| formula | space group | case | method | κ_lat (a axis) [W/m·K] | lattice thermal conductivity along the b axis [W/m·K] | κ_lat (c axis) [W/m·K] |
|---|---|---|---|---|---|---|
| MgCoFe₄O₈ | R3m, No. 160 | T = 300 K | r²SCAN+U | 19 | 19 | 18 |